Crystal & Symmetry & Functional & Remark & Onset of direct absorption at 1 per μm [eV] & Calculated onset above band gap [eV] & Onset of direct absorption at 10 per μm [eV] & Direct absorption at 589 nm [per μm] & Efficiency of an ideal solar cell 0.5 μm thick by direct absorption [%] \\
\hline
Sc2Pr2BaO7 & P4_2/mnm & r²SCAN shifted to the HSE06 gap & 4f levels left out & 5.79 & 0.61 & 6.15 & 0.00 & 0.0 \\